{"formula": "GaIrLa₂", "sg": "Amm2", "xc": "r2SCAN+rVV10", "calculated energy band gap [eV]": 0.0}
{"formula": "BiOS", "sg": "I4/mmm", "xc": "r2SCAN+rVV10", "atomic volume [Å³ per atom]": 19}
{"formula": "VZn₆", "sg": "R3̄", "xc": "r2SCAN+rVV10", "atomic volume [Å³ per atom]": 14}
{"formula": "Ga₄PbSb₂Te", "sg": "I4̄2m", "xc": "r2SCAN+rVV10", "ρ [g cm⁻³]": 6.01, "formation energy with respect to competing phases [meV atom⁻¹]": 98, "cohesive energy [eV per atom]": 3.04}
{"formula": "Li2CuW2O8", "sg": "P-1", "xc": "r2SCAN+U", "E_f(V_O) at the surface [eV]": 3.58}
{"formula": "MnNa₆Ni₃O₁₂Sb₂", "sg": "P2", "case": "(111̄) face", "xc": "r2SCAN+U", "γ_surf [J/m2]": 1.0}
{"formula": "chalcopyrite LiGaTe2", "sg": "I-42d", "case": "(101) surface", "xc": "r2SCAN meta-GGA", "γ_surf [J/m2]": 0.4}
{"formula": "SSiTe", "sg": "P2₁/c", "xc": "r2SCAN+rVV10", "E_f [eV per atom]": -0.4}
{"formula": "In₂Pd₃Sr", "sg": "P6/mmm", "xc": "r2SCAN meta-GGA", "G-modulus [GPa]": 45, "elastic modulus (E) [GPa]": 117}
{"formula": "Ca2ZrTiSi2O10", "sg": "P-1", "xc": "HSE06 hybrid DFT", "calculated minimum vertical gap between the valence and conduction bands [eV]": 5.12, "calculated Eg^SOC [eV]": 5.08, "ρ [g cm⁻³]": 3.73, "formation energy with respect to competing phases [meV atom⁻¹]": 10}
{"formula": "SrCoOS", "sg": "P63mc", "xc": "HSE06 hybrid DFT", "calculated energy band gap [eV]": 3.4}
{"formula": "MgO₆V₂", "sg": "C2/m", "case": "(201̄) face", "xc": "r2SCAN meta-GGA", "IP [eV]": 8.8}
{"formula": "MoSi2-type PdZr₂", "xc": "r2SCAN meta-GGA", "ρ [g cm⁻³]": 7.98, "formation energy with respect to competing phases [meV atom⁻¹]": -34, "cohesive energy [eV per atom]": 5.64, "density of states at the Fermi level [per eV per atom]": 0.61, "experimental value": "PdZr2 (amorphous): density = 7.85 g/cm³ (melt-spun metallic glass, nominal composition)"}
{"formula": "AlCuSe₄Sn", "sg": "I4̄", "case": "(123) face", "xc": "r2SCAN+rVV10", "remark": "may be polar", "γ_surf [J/m2]": 0.7}
{"formula": "ordered AgAlSe₀.₅S₁.₅", "sg": "C2", "case": "Cr at the Al position", "xc": "r2SCAN, against HSE06's band edges", "donor ionisation energy (EC − ED) [eV]": 2.01, "acceptor transition level relative to the valence band maximum [eV]": 1.93, "trap depth of the deepest defect level, relative to the nearest band edge [eV]": 0.98}
{"formula": "Co₃Fe₃Ge₂", "sg": "Pmmm", "xc": "r2SCAN meta-GGA", "K0 [GPa]": 193}
{"formula": "CoPdZr₄", "sg": "P4/mcc", "xc": "r2SCAN meta-GGA", "atomic volume [Å³ per atom]": 19}
{"formula": "CoPZr₂", "sg": "P2₁/m", "xc": "r2SCAN meta-GGA", "G-modulus [GPa]": 87, "elastic modulus (E) [GPa]": 219}
{"formula": "Sr3MgV12O32", "sg": "C2/m", "xc": "r2SCAN+U", "remark": "the magnetic order is undecided", "largest atomic magnetic moment [Bohr magnetons]": 0.77, "μ_0M_s [T]": 0.07, "FM stabilisation energy against the most favourable competing order [meV per magnetic atom]": 0.0}
{"formula": "SbSc₃Te₂", "sg": "R3̄m", "case": "(011̄8) face", "xc": "DFT (PBEsol)", "WF [eV]": 3.5}
{"formula": "AsCaI", "sg": "P2₁/m", "xc": "r2SCAN meta-GGA", "calculated energy band gap [eV]": 0.0}
{"formula": "BiNSr₃", "sg": "P6₃/mmc", "xc": "r2SCAN meta-GGA", "atomic volume [Å³ per atom]": 30}
{"formula": "Cl₆Te₄W", "sg": "C2/c", "xc": "r2SCAN+rVV10", "K0 [GPa]": 16}
{"formula": "vysotskite (PdS)", "sg": "P42/m", "xc": "r2SCAN meta-GGA", "G-modulus [GPa]": 36, "elastic modulus (E) [GPa]": 98}
{"formula": "GeIn₂Mn₂", "sg": "P3̄m1", "case": "(310) face", "xc": "r2SCAN meta-GGA", "γ_surf [J/m2]": 0.8}
{"formula": "CaMg₂N₂", "sg": "P3̄m1", "xc": "r2SCAN meta-GGA", "G-modulus [GPa]": 82, "elastic modulus (E) [GPa]": 198}
{"formula": "MnPd7As2", "sg": "I4/mmm", "xc": "r2SCAN meta-GGA", "calculated energy band gap [eV]": 0.0}
{"formula": "CaZn2F6", "sg": "P-31m", "xc": "r2SCAN+rVV10", "elongation of the equilibrium morphology": 1, "Wulff shape flatness": 1.079, "mean specific surface energy of the Wulff polyhedron [J/m2]": 0.70, "5 nm particle formation energy [eV per atom]": -3.086, "sphericity of the equilibrium crystal shape": 0.93}
{"formula": "SnNb2(CP3O12)(PO4)3", "sg": "R3", "xc": "G0W0 with spin-orbit coupling", "calculated energy band gap [eV]": 5.2}
{"formula": "Ag₂Se₃Si", "sg": "Cmc2₁", "case": "P at the Se position", "xc": "the study of a defect (r2SCAN+rVV10, against HSE06's band edges)", "defect formation energy E_f (EF at midgap, most favorable chemical potentials) [eV]": 0.06}
{"formula": "N₃ScZr₂", "sg": "Immm", "case": "(105) face", "xc": "r2SCAN meta-GGA", "γ_surf [J/m2]": 2.0}
{"formula": "AuCeRh₂", "sg": "Fm3̄m", "case": "(110) face", "xc": "r2SCAN meta-GGA", "WF [eV]": 3.9}